Simulation summary

trigonal PbGeSi<sub>2</sub>O<sub>8</sub> (space group P3m1) was studied in PBEsol+U, where its electron effective mass equals 0.56 m_0.